{"compound": "FSG (SiOF) with 7 at.% F (modeled as Si₃₆F₈O₆₈)", "system": "reaction Si-F + HCl → Si-Cl + HF of one molecule with one Si-F bond, at one 1.58 Å bond picked for a low transition state, with the attacked Si bonded to F at 1.58, O at 1.60, O at 1.61 and O at 1.61 Å, and the leaving F to 1 Si, in the product", "method": "r²SCAN+rVV10", "remark": "the glass is a bond-switching model", "Bader charge of the attacked Si [e]": 3.20, "Bader charge of the molecule's Cl [e]": -0.76}
{"compound": "osmium", "space_group": "P6₃/mmc", "system": "freestanding 3.02 nm (0001) film, at 300 K, for charge transport in the [11-20] direction in a slab of 14 atomic planes", "method": "PBEsol + non-self-consistent spin-orbit coupling on rescaled r²SCAN geometries", "remark": "not checked against measurements", "ballistic conductance per width [G₀/nm]": 46.2, "ballistic conductance per cross-sectional area [×10¹⁵ S/m²]": 1.19, "ratio to the bulk's ballistic conductance per area": 1.05, "ratio to the bulk's conductivity (at the same constant relaxation time)": 0.973}
{"compound": "gaseous Ni(MeCp)2", "system": "name: bis(methylcyclopentadienyl)nickel", "method": "r²SCAN-D4//ωB97X-D3(BJ)", "remark": "not checked against measurements", "adiabatic electron affinity [eV]": 0.43}
{"compound": "gallium(III) nitride", "system": "gallium-on-nitrogen antisite (GaN), charge +2, spin 1, about C3v symmetry, nucleus: N with 4 Ga at 1.92 to 1.95 Å, 6.41 Å from the atom with the most spin, mean of 6 alike", "method": "PBEsol on HSE06 geometries", "remark": "the sign means little, as η is near 1", "quadrupole coupling eQVzz/h of ¹⁴N [MHz]": -0.14}
{"compound": "Ni on the Ru site at the Σ3 (112)[1-10] symmetric tilt grain boundary of CsCl-type RuAl", "system": "number of solute atoms per unit GB area = 4.59 nm⁻²", "method": "PBEsol + Landauer transport", "remark": "the same calculation in r2SCAN missed its lab check on pure metals' clean boundaries; the solute hardly binds there; the solute's site lies off the boundary plane; the solute changed the boundary's structure; may not be converged", "specific resistance added to the clean boundary's [fΩ m²]": 0.531, "specific resistance [fΩ m²]": 1.15, "mean electron reflection probability [%]": 61.2, "Landauer conductance per area [×10¹⁵ S/m²]": 0.5307}
{"compound": "gaseous WEtCl5⁻", "system": "doublet, anion of: pentachloro(ethyl)tungsten", "method": "ωB97X-D3(BJ)", "lowest Hirshfeld spin population on one Cl atom": 0.02, "highest Hirshfeld spin population on one Cl atom": 0.07}
{"compound": "gas-phase dissociative ionization e⁻ + SiMe3(NH2) → SiMe3 + NH2⁺ + 2 e⁻", "method": "PBE0-D3(BJ)//ωB97X-D3(BJ)", "remark": "not checked against measurements", "thermochemical threshold energy at 0 K [eV]": 15.53}
{"compound": "amorphous TiO₂ film surface with an areal OH density of 4.1/nm²", "system": "H2 adsorbed on a full inhibitor layer of 3-hexyne (bound by hexyne + H* → C6H11*; 2.7 per nm²), 1.46 nm² surface unit cell", "method": "HSE06-D3(BJ)//r²SCAN+rVV10", "remark": "r2SCAN+rVV10 missed its lab check on layers' densities and losses; one patch of a glass that a learned potential made", "molecular adsorption energy (negative if bound) [eV]": -0.09}
{"compound": "In-Ga-O in the amorphous phase (In:Ga at. ratio 1:1)", "system": "O atom (bonded to 2 In and 1 Ga at 1.87 to 2.11 Å), quenched sample no. 4, free of defects", "method": "LAK on r²SCAN geometries", "remark": "such values missed their lab check; a learned potential made the glass", "quadrupole coupling C_Q of ¹⁷O [MHz]": 6.01}
{"compound": "the aqueous oxidation of the Si-H bond of Si(SiH3)F2-H (a cluster model of silicon) by peracetic acid", "system": "3 further explicit waters, etchant at 1 mol/L, multistep oxidation", "method": "ωB97M-V/SMD//B3LYP-D4", "remark": "this method missed its lab check", "Gibbs energy barrier at 25 °C (largest rise from the reactants or any minimum reached first) [kJ/mol]": 76.2, "log10 of the Eyring rate per bond in s⁻¹ (25 °C, 1 mol/L of etchant)": -0.5, "log10 of the second-order Eyring rate constant per bond in L mol⁻¹ s⁻¹ (25 °C, dilute limit)": -0.5}
{"compound": "In-Zn-O in the amorphous phase (In:Zn at. ratio 1:5)", "system": "metal with a share of the trapped electrons at an O vacancy (charge 0)", "method": "r²SCAN ΔSCF", "remark": "not checked against measurements; a learned potential made the glass; some sites may ionize in a larger cell", "core-level Zn 2p binding-energy shift (relative to its element's mean in the defect-free film, highest of 9 sites where that is Zn) [eV]": 0.73, "scatter (1σ) of the core-level Zn 2p binding-energy shift (over 9 sites where that is Zn) [eV]": 0.37}
{"compound": "Ca/Si co-substituted wurtzite AlN with cation-site fractions of 8.33% Ca and 8.33% Si", "system": "no applied stress, one SQS realization with cell contents Al₄₀Ca₄Si₄N₄₈", "method": "HSE06 on r²SCAN+rVV10 geometries", "remark": "this method missed its lab check", "calculated band gap (counting any defect levels) [eV]": 4.39}
{"compound": "amorphous In-Ga-Zn-O (In:Ga:Zn = 10:1:1)", "system": "O atom (bonded to 4 In; 2.95 Å from the defect) at an O vacancy holding one H (charge +1; as H on metal; the missing O was bonded to 2 In, 1 Ga and 1 Zn; nearest metals In at 2.1 Å, Zn at 2.2 Å, In at 2.2 Å, Ga at 2.4 Å and In at 3.6 Å)", "method": "LAK on r²SCAN geometries", "remark": "such values missed their lab check; a learned potential made the glass", "quadrupole coupling C_Q of ¹⁷O [MHz]": 1.84}
{"compound": "free-standing (110) slab of tetragonal (P42/nmc) HfO₂ with 6 cation layers", "system": "reference cell for hkl: 3.6 × 3.6 × 5.2 Å, adsorbate loading per face: 1 H₂O per 26 Å²", "method": "r²SCAN on r²SCAN+rVV10 geometries", "remark": "not checked against measurements; it may have no barrier to the lower form; sensitive to the arrangement of H; only metastable", "magnitude of the difference between its faces' vacuum levels [eV]": 0.03}
{"compound": "gas-phase dissociative ionization e⁻ + MoO2Cl(OMe) → MoO2(OMe) + Cl⁺ + 2 e⁻", "method": "r²SCAN-D4//ωB97X-D3(BJ)", "remark": "not checked against measurements", "thermochemical threshold energy at 0 K [eV]": 17.49}
{"compound": "gaseous bis(cyclopentadienyl)magnesium (MgCp2)", "system": "Mg atom (bonded to 10 C), free molecule", "method": "PBEsol ΔSCF on r²SCAN+rVV10 geometries", "remark": "its lab check passed, but lacked some of these elements; its calibration, in a metal, may not carry over", "core-level Mg 2p3/2 binding energy (from the vacuum level, calibrated to one measured line) [eV]": 56.50}